BaCN2 (R-3c) by DFT (r2SCAN) => atomic volume 20.0 Å³/atom
FeGaGe (Fddd) by r2SCAN+DMFT at 600 K with a fixed double counting => minimum of the magnetic-ion character at the VBM and at the CBM (DMFT, 0 if gapless or if the gap is set by a wide band) 0.00 %
BaS4O13 (C2/c) by DFT (r2SCAN) => ρ 2.99 g/cc, energy above the convex hull of competing phases -40 meV per atom, cohesive energy E_c 4.43 eV/atom
Ta2Be (I4/mcm) by DFT (r2SCAN) => theoretical energy band gap 0.00 eV
Nd2Zr3O8Cl2 (Pbcn) by r2SCAN+rVV10 => enthalpy of formation -3.55 eV/atom
(0001)-oriented UPt3 surface (P63/mmc) by DFT (r2SCAN) => surface energy γ 1.37 J m-2
ilmenite-type LiAsO3 by DFT (r2SCAN) => ρ 4.54 g/cc, energy above the convex hull of competing phases -39 meV per atom, cohesive energy E_c 4.31 eV/atom [experiment: LiAsO3 (C2/c): density 3.66 g/cm³ (single crystal, pycnometry)]
TaNiB2 (Pnma) by DFT (r2SCAN) => enthalpy of formation -0.67 eV/atom